Calculated properties

rhombohedral TaNb3C4(11-20) surface (space group R-3m), 6.3 Å film by r²SCAN => vacuum work function 4.0 eV
B2 ScAl, In-for-Al substitution, 1 in 16 by r²SCAN => ΔE_sub 0.1 eV
monoclinic Ge2SSe (space group P21/m) by rVV10 => E_form -0.3 eV atom⁻¹
TiTaSi4 (space group C2/m), (100) surface, 6.8 Å film by r²SCAN (remark: doubtful) => electronic density of states near the Fermi level (within about 0.2 eV) 0.537 states/eV per atom
HfZrIn2 (space group P21/m), (010) surface, 8.2 Å film by GGA-PBEsol => electronic density of states near the Fermi level (within about 0.2 eV) 0.946 states/eV per atom
AlBN2, 2D sheet by DFT-LDA => electron affinity 1.8 eV
MgSnAs2 (space group R3m), Cu substituting for Mg, 1 in 7 by GGA-PBEsol => cell parameter a 4.245 Å, c-axis length 20.74 Å, ⟨d_NN⟩ (dopant site, 4-fold coordination) 2.348 Å, change in average atomic volume -2.174 %
monoclinic Bi2Sb2S3Te3 (space group Cm) by PET-OMAD-S+D3(BJ) (machine-learned potential) => K_0 40 GPa
trigonal InGa3Se2S2 (space group P3m1), neutral S vacancy (next to 3 Ga), 32-atom cell, from the pure elements by r²SCAN+D3(BJ) => formation enthalpy 3.8 eV
orthorhombic InBF4 (indium(I) tetrafluoroborate) (space group Pnma), O-for-F substitution (site 3 of 3), 1 in 16 by HSE06@PBE (remark: doubtful) => total spin magnetic moment of the cell 1 μ_B
orthorhombic TaTi3Si4 (space group Pmmm), neutral N interstitial, 32-atom cell by revTPSS => electronic density of states near the Fermi level (within about 0.4 eV) 0.564 states/eV per atom
rhombohedral Ca2N (calcium subnitride) (space group R-3m), (11-20) facet, 8.9 Å film by GGA-PBEsol => specific surface energy 0.9 J/m²